Computed values

Formula	Space group	experiment	Functional	Result
EuBe13	Fm-3c	density = 3.282 g/cm³ (X-ray density)	r2SCAN meta-GGA	G 126 GPa; tensile modulus 268 GPa; Poisson's ratio 0.07; calculated density 3.28 g/cc; bulk modulus (K) 103 GPa; A^U 0.02
C₁₅H₂₁NO₃	P2₁, No. 4	-	r²SCAN+rVV10	number of electrons in occupied 2p states per N atom 3.5; band center ε_2p − E_VBM of occupied N states -3.84 eV